Calculated properties

compound, case, functional, remark, result
the reaction MoO2Cl2* → MoO2Cl* + Cl* on Mo(110) precovered with 3.6 C2H5 per nm², 1.12 nm² cell, harmonic transition-state theory on RPBE//rev-vdW-DF2, "no saddle, and the path may rise further; may be too fast, as any rise to the separated fragments isn't counted", "log10 of the reaction probability per collision from the gas (300 °C, if the layer doesn't block it) 0.0"
surface reaction H₂O(ads) → OH(ads) + H(ads) on Ru(0001) precovered with 1.9 ethylcyclopentadienyl groups per nm², 1.59 nm² cell, harmonic transition-state theory on optB88-vdW//rev-vdW-DF2, the same calculation in rev-vdW-DF2 missed its lab check on clean surfaces' barriers; any barrier to entering the layer is left out, "log10 of the reaction probability per collision from the gas (300 °C, if the layer doesn't block it) -2.8"
the reaction Rh(acac)(CO)2* → Rh(CO)2* + acac* on Rh(111) precovered with 23.5 B per nm², "1.57 nm² cell, acac: acetylacetonate", harmonic transition-state theory on r²SCAN+rVV10//rev-vdW-DF2, "the same calculation in rev-vdW-DF2 missed its lab check on clean surfaces' barriers; the layer has a lower arrangement that the search missed; the saddle has no imaginary mode on a rigid slab; the surface itself rearranges; the search may have missed a lower arrangement of the layer; the slab's lower magnetic state isn't used; may be too fast, as any rise to the separated fragments isn't counted", log10 of the reaction probability per collision from the gas (300 °C) 0.0